r2SCAN+rVV10 run on Si(100)-(2×1):H with H–Si–Si–H dimers, surface Si atom (bonded to 3 Si, and to N of the adsorbate; level with the adsorbate-free surface's top heavy atom) beside the adsorbed product of the step Si-H* + Hf(NEtMe)4 → Si-NEtMe* + HfH(NEtMe)3, surface concentration Γ = 0.85 nm⁻² (remark: the product may have lower forms) finished: shortest bond length Si-Si = 2.36 Å, longest bond length Si-Si = 2.41 Å, bond length Si-N (to the adsorbate) = 1.73 Å
r2SCAN+rVV10 run on bare TiSi2 (001) substrate (C54 phase), surface Si atom (bonded to 2 Si and 4 Ti, and to C of the adsorbate; level with the adsorbate-free surface's top heavy atom) beside intact adsorbed acetic acid, surface concentration Γ = 0.64 nm⁻² (remark: the thin slab distorts; the surface is metastable, as it has a lower form) finished: shortest bond length Si-Si = 2.51 Å, longest bond length Si-Si = 2.53 Å, shortest bond length Si-Ti = 2.62 Å, longest bond length Si-Ti = 2.92 Å, bond length Si-C (to the adsorbate) = 1.98 Å